Simulation summary

Calculations on TiCl4 adsorbed on SiOCH model surface of methylated a-SiO<sub>2</sub> (2.8 Si-CH<sub>3</sub>/nm², 1.4 OH/nm²) (in-plane cell area 1.45 nm², pressure of the gas 10 Pa) with transition-state theory on r²SCAN+rVV10 (remark: not checked against measurements; one patch of a glass that a learned potential made; the slab may have a lower form) yield a log10 of the equilibrium fractional coverage by the intact molecule, ignoring reactions (250 °C) of -8.0.